Calculated properties

1. Hf2MnNi9 (space group P4/mmm): r2SCAN meta-GGA V/N 12.2 Å³ per atom